DFT results

We ran DFT (r2SCAN) on rhombohedral LaScIn2O6 [R-3, #148] (-0.8% uniaxial strain along [11-20]) and found that its static dielectric constant ε_0 is 15.

We ran DFT (PBEsol) on Li2BaTiO4 [I-42m] and found that its static dielectric constant ε_0 is 11.

When LiIrSe2 [P-3m1] is calculated with DFT (PBEsol) (remark: doubtful), the static dielectric constant ε_0 is 20.

When CsK4CuO2Se [P4/mmm] (+0.75% uniaxial strain along [001]) is calculated with r2SCAN+D3(BJ)-ATM, the static dielectric constant ε_0 is 8.

We ran DFT (PBEsol) on hexagonal NaAcTe2 [P63/mmc, #194] and found that its static dielectric constant ε_0 is 15.

We ran DFT (PBEsol) on monoclinic Ga5P3As2 [Cm, #8] (remark: doubtful) and found that its static dielectric constant ε_0 is 14.

We ran DFT (PBEsol) on monoclinic MgZn2CdS2Se2 [Pm, #6] and found that its static dielectric constant ε_0 is 9.

We ran DFT (r2SCAN) on rhombohedral LiTaS3 [R3c, #161] (remark: doubtful) and found that its static dielectric constant ε_0 is 74.